Task: estimate the r2SCAN+rVV10 result for zinc blende GaN co-doped with 25% Mg and 25% Ti on the cation sites (zero external stress, random alloy modelled by one Ga₂₄Mg₁₂Ti₁₂N₄₈ SQS) (remark: not checked against measurements).
Answer: energy relative to the wurtzite phase 52.5 meV per formula unit

Q: What does HSE06-D3(BJ)//r2SCAN+rVV10 with a CCSD(T) cluster correction give for the reaction O-H* + SiH3(NSi2H6) → O-SiH2(NSi2H6)* + H2 (first ligand exchange) on low-cristobalite SiO₂(101) carrying 4.9 single (Q³) SiOH groups per 100 Å² (simulation cell of area 1.63 nm²) (remark: r2SCAN+rVV10 missed its lab check on barriers)?
A: The activation barrier (from the adsorbed state) is 1.62 eV, the transition-state energy (relative to the separated reactants) is 0.98 eV and the reverse barrier (from the adsorbed products) is 2.44 eV.

Q: What does HSE06 on r2SCAN geometries give for a single Li interstitial in amorphous SiO₂ containing one OH group for every six Si atoms (defect charge +1, E_F at mid-gap, mean over cells (lowest-energy site in each)) (remark: not checked against measurements; the glass is a bond-switching model)?
A: The solution energy (against a free Li atom) is -3.97 eV.

Q: What does ωB97M-V//ωB97X-D3(BJ) give for the gas-phase dissociation tBuCl⁻ (in loosely held pieces) → CH3CCl(CH2)CH3⁻ (as loosely held pieces) + H (parent molecule: tert-butyl chloride) (remark: not checked against measurements)?
A: The dissociation energy at 0 K is 1.51 eV.

Q: What does RPBE on rescaled r2SCAN geometries give for the V_Au–Cl complex in purple plague (AuAl₂) [Fm3̄m, #225] (Cl neighboring 8 Al, incl. Au vacancy formation, μ_Cl from Cl₂(g), μ_Au from pure Au) (remark: not checked against measurements; it has a very soft mode at the vacancy, so its vibrations are rough)?
A: The solution energy (with zero-point energy from r2SCAN) is 2.81 eV.

Q: What does rev-vdW-DF2 give for H₂S on unpassivated C54-TiSi₂(001) (molecularly adsorbed at 0.64 per nm²) (remark: the thin slab distorts; the surface is metastable, as it has a lower form; at best metastable, as a reacted form is lower in r2SCAN+rVV10)?
A: The shortest bond from adsorbate S to surface Ti is 2.60 Å.

Task: estimate the optB88-vdW//rev-vdW-DF2 result for the reaction C2H2* + O* → CHC* + OH* on Rh(111) (remark: not checked against measurements).
Answer: reaction energy (each species adsorbed separately) 0.65 eV

Q: What does HSE06 on r2SCAN geometries give for cubic In₂O₃ (Ia-3) doped with 1.9×10²¹ cm⁻³ Si (6.25% of the In sites) (periodic supercell, dopant charge state q = 0, site next to 6 O, undoped r2SCAN cell parameters, site point group -3, SOC not included) (remark: not checked against measurements; another form is close in energy, and other methods may prefer it)?
A: The band velocity relative to the undoped band's (corrected for the array's band folding, at the Fermi surface) is 1, the spectral weight kept by the unfolded band (at the Fermi surface) is 93 %, the share of the band on Si (at the Fermi surface) is 1.3 % and the share of the band on the replaced atom before doping (at the Fermi surface) is 3.4 %.

Task: estimate the r2SCAN+rVV10 result for Al(CH3)3 on a clean Cu(100) slab (molecularly adsorbed at 0.99 per nm²) (remark: this method missed its lab check; counts from the monomer, though the vapour can be largely dimers).
Answer: adsorption energy (negative if bound) -1.40 eV

Task: estimate the ωB97M-V without VV10//ωB97X-D3(BJ) result for gaseous WCl5(NCO) (name: pentachloro(isocyanato)tungsten).
Answer: dipole moment 0.62 D

Q: What does r2SCAN+rVV10//rev-vdW-DF2 give for the reaction Ti(N(CH3)2)(NH3)* → Ti(N(CH3)2)* + NH3* on N/Ti-terminated TiN(100) (remark: this method puts whole depositions too far uphill)?
A: The reaction energy (each species adsorbed separately) is 0.21 eV.

Q: What does r2SCAN ΔSCF on HSE06 geometries give for an O atom (bonded to 3 Hf at 2.04 to 2.36 Å; 4.7 Å from the defect's centre; 3.3 Å into the amorphous HfO2 from the interface) at an O vacancy (charge 0; 4.1 Å into the amorphous HfO2 from the interface) in a stack of a-HfO₂/a-Al₂O₃ stack (remark: atoms' shifts narrowly missed their lab check; one small model of the interface)?
A: The core-level O 1s binding-energy shift (relative to the mean line inside the amorphous HfO2 without the defect) is -0.38 eV.

Q: What does a mean-field microkinetic model on optB88-vdW//rev-vdW-DF2 (worse than guessing on published processes) give for thermally activated ALD of Ir on the (111) face of iridium by dosing Ir(EtCp)(1,3-cyclohexadiene), then O₃ and finally H₂ in each cycle (doses: 10 Pa for 2 s then 100 Pa for 10 s then 100 Pa for 10 s, with 5 s purges, chd: 1,3-cyclohexadiene) (remark: this model missed its lab check; the model has no sink for the precursor's carbon, so any that stays limits growth)?
A: The lowest temperature of the ALD window (scanned from 50 to 400 °C) is 225 °C.

Task: estimate the rev-vdW-DF2 with HSE06 band edges result for Ge_Mo in 2H-molybdenum diselenide (μ_i = μ_i(pure element) for every species) (remark: not checked against measurements).
Answer: formation energy with Fermi level in mid gap 3.96 eV and most stable charge with Fermi level in mid gap -1 e

Task: estimate the HSE06 on r2SCAN+rVV10 geometries result for Ce-substituted Pca2₁ HfO₂, 6.25% of cation sites (Hf₃₀Ce₂O₆₄ SQS (one configuration), (111) film strained biaxially by +2%, collective polarization reversal with role reversal of polar and spacer layers) (remark: not checked against measurements; may be too low, as this method's own top may lie elsewhere; another path to the same state is lower).
Answer: switching barrier 22.8 meV per formula unit

Task: estimate the ωB97M-V//ωB97X-D3(BJ) result for dissociative electron attachment to gas-phase BeCl₂ yielding BeCl⁻ + Cl (remark: not checked against measurements).
Answer: thermochemical threshold energy at 0 K 4.43 eV